First-principles data

Formula; Space group; System; Theory; Result
ordered Hg0.5Cd0.5BeS2 (1 0 2); #121; -; r2SCAN+rVV10; specific surface energy 0.5 J m-2
AlZnPSe; #25; -; HSE06 with spin-orbit coupling where it matters, averaged at 300 K, over all directions; average hole effective mass (HSE06) 0.48 m_e
Lu2BaO4; #62; -; AMSET without the carriers' screening of phonons (r2SCAN's bands fitted to HSE06's, with spin-orbit coupling); "relative contribution of polar optical phonons to electron scattering in the pure crystal at 900 K 99 %; AMSET n-type PF_best/PF_worst at 900 K and the optimal doping for the best axis 11.3; maximum n-type power factor along the best axis at 900 K (AMSET) 6.4 μW/(cm K²); electrical conductivity at an electron concentration of 10¹⁹ cm⁻³ and 900 K (AMSET) 7 S/cm; electron drift mobility μ computed using AMSET at a carrier density of 10¹⁹ cm⁻³ and 900 K 5 cm²/Vs"
Bi2Ge2S5; #62; -; r2SCAN+rVV10; "shear modulus G 16 GPa; modulus of elasticity in tension 40 GPa"
Mg3Te2Se; Cc; (010) surface; r2SCAN+rVV10; specific surface energy 0.5 J m-2
CaPtF6; R-3; -; DFT (r2SCAN); magnetic moment 0.0 Bohr magnetons per atom
RhMg2Sc2 (0 0 1); #139; -; DFT (r2SCAN); specific surface energy 0.8 J m-2
rock-salt ZrC; Fm-3m; -; DFT (r2SCAN); "300 K resistivity of 8-nm-wide square nanowires from r2SCAN, corrected for spin-orbit interaction where applicable 46.4 μΩ·cm; r2SCAN Drude scattering time τ of electrons at 300 K, including any SOC correction 25.9 fs; phonon contribution to the resistivity at 77 K from Ziman's formula with the r2SCAN functional and any spin-orbit coupling (SOC) correction 0.92 μΩ·cm; r2SCAN plasma energy including any spin-orbit correction 3.22 eV; temperature coefficient of resistivity (TCR) due to electron-phonon scattering at 300 K 0.504 % per K; ratio of worst-direction to best-direction resistivity in r2SCAN, after any SOC correction 1.00"
ScTe5 (0 2 1); #63; -; DFT (r2SCAN); specific surface energy 0.1 J m-2
Ga2Te5; C2/m; (20-1) surface; r2SCAN+rVV10; specific surface energy 0.1 J m-2
GaZn3Sc4; #166; -; DFT (r2SCAN); formation enthalpy -0.5 eV atom⁻¹
CaPd4Ge2; P42/mnm; -; DFT (r2SCAN); magnetic moment 0.0 Bohr magnetons per atom